DFT results

With PBEsol on HSE06 geometries, we obtain for a vacancy of As next to interstitial H in zinc-blende GaAs (F-43m) (charge +1, spin 1/2, about Cs symmetry, nucleus: As with 4 Ga at 2.45 Å, 6.22 Å from the atom with the most spin) (remark: this charge is never the stable one; rough, as it's sensitive to the k-mesh) a quadrupole coupling eQVzz/h of ⁷⁵As of 10.2 MHz.